Calculated properties

crystal, space group, method, CBM effective mass [m_e]
TiSbO3Cl, "C2/m, monoclinic", r2SCAN+rVV10, 2.10
Sb8Se9S3, "P-1, triclinic", r2SCAN+rVV10, 0.43